crystal	system	functional	remark	result
hydroxylated monoclinic ZrO2(-111) surface (4.5 bridging OH/nm²)	O atom (in C5H9O2; bonded to C, and to Zr of the surface; accepting an H bond from O; one of 2 alike) of reacted tBuCOOH (split into C5H9O2 (on Zr) and H (on O)), coverage 0.75 per nm²	HSE06 ΔSCF on r²SCAN+rVV10 geometries	its lab check passed, but had no case like this; other products may be lower	core-level O 1s binding energy (from the vacuum level of the adsorbate-free surface, calibrated to one measured line) 536.48 eV; core-level O 1s binding-energy shift (relative to the substrate's own line) 1.85 eV
amorphous Al2O3 with a surface OH density of 7.2 nm⁻²	surface O atom (bonded to 2 Al; 4.9 Å below the adsorbate-free surface's top heavy atom) beside reacted W(NtBu)2(NMe2)2 (turned into C12H31N4W (with H from the slab, on O)), coverage 0.45 per nm²	r²SCAN ΔSCF on r²SCAN+rVV10 geometries	its lab check passed, but had no case like this; one small patch, and a learned potential made the glass; the surface is metastable, as it has a lower form; other products may be lower	core-level O 1s binding energy (from the vacuum level of the adsorbate-free surface, calibrated to one measured line) 534.60 eV; core-level O 1s binding-energy shift (relative to the substrate's own line) -1.43 eV; initial-state part of the O 1s shift (relative to the substrate's own line) -1.31 eV; final-state (screening) part of the O 1s shift (relative to the substrate's own line) -0.12 eV
bare Ru(0001)	O atom (bonded to S, and to Ru of the surface; one of 2 alike) of intact adsorbed MeSO3H, coverage 0.99 per nm²	r²SCAN ΔSCF on r²SCAN+rVV10 geometries	its lab check passed, but had no case like this; at best metastable, as a reacted form is lower	core-level O 1s binding energy (from the Fermi level, calibrated to one measured line) 532.82 eV
hydroxylated α-cristobalite SiO2(101) (single silanols, 4.9 OH/nm²)	surface O atom (bonded to Si, and to Y of the adsorbate; level with the adsorbate-free surface's top heavy atom; one of 2 alike) beside the adsorbed product of the step Y-O-H* + HfCl4 → Y-O-HfCl3* + HCl (earlier: YCp3 binds at O-H and loses Cp as CpH, then H2O replaces the grafted group's Cp with OH, releasing CpH (twice)), coverage 0.61 per nm²	r²SCAN ΔSCF on r²SCAN+rVV10 geometries	its lab check passed, but had no case like this; one OH had gained or lost an atom beforehand, which the equation doesn't show; the product may have lower forms	core-level O 1s binding energy (from the vacuum level of the adsorbate-free surface, calibrated to one measured line) 536.09 eV; core-level O 1s binding-energy shift (relative to the substrate's own line) -1.88 eV; initial-state part of the O 1s shift (relative to the substrate's own line) -1.41 eV; final-state (screening) part of the O 1s shift (relative to the substrate's own line) -0.47 eV
bare non-crystalline InGaZnO4	surface O atom (bonded to H and 2 Ga; 0.4 Å below the adsorbate-free surface's top heavy atom) beside reacted H2S (split into SH (on Zn) and H (on O)), coverage 0.86 per nm²	r²SCAN ΔSCF on r²SCAN+rVV10 geometries	its lab check passed, but had no case like this; one small patch, and a learned potential made the glass; other products may be lower	core-level O 1s binding energy (from the vacuum level of the adsorbate-free surface, calibrated to one measured line) 539.32 eV; core-level O 1s binding-energy shift (relative to the substrate's own line) 3.29 eV; initial-state part of the O 1s shift (relative to the substrate's own line) 2.08 eV; final-state (screening) part of the O 1s shift (relative to the substrate's own line) 1.21 eV
bare Si(100) p(2×2) surface with tilted dimers	O atom (bonded to C, and to Si of the surface; O-C 1.20 Å, O-surface Si 1.95 Å) of intact adsorbed W(CO)6, coverage 0.85 per nm²	r²SCAN ΔSCF on r²SCAN+rVV10 geometries	its lab check passed, but had no case like this; at best metastable, as a reacted form is lower; less sure, as electrons probably drifted into a level that the hole pulls down	core-level O 1s binding energy (from the vacuum level of the adsorbate-free surface, calibrated to one measured line) 538.72 eV
bare MgO (100) substrate	surface O atom (bonded to H and 5 Mg; donating an H bond to S; 0.1 Å above the adsorbate-free surface's top heavy atom) beside reacted H2S (split into SH (on Mg) and H (on O)), coverage 0.71 per nm²	PBEsol ΔSCF on r²SCAN+rVV10 geometries	its lab check passed, but had no case like this; other products may be lower	core-level O 1s binding energy (from the vacuum level of the adsorbate-free surface, calibrated to one measured line) 535.69 eV; core-level O 1s binding-energy shift (relative to the substrate's own line) 1.65 eV
amorphous HfO2 with 6.7 OH per nm²	O atom (bonded to C, and to Hf of the surface) of intact adsorbed CF3COOH, coverage 0.84 per nm²	HSE06 ΔSCF on r²SCAN+rVV10 geometries	its lab check passed, but had no case like this; one small patch, and a learned potential made the glass; at best metastable, as a reacted form is lower; a bond of the surface opens	core-level O 1s binding energy (from the vacuum level of the adsorbate-free surface, calibrated to one measured line) 535.92 eV; core-level O 1s binding-energy shift (relative to the substrate's own line) 1.57 eV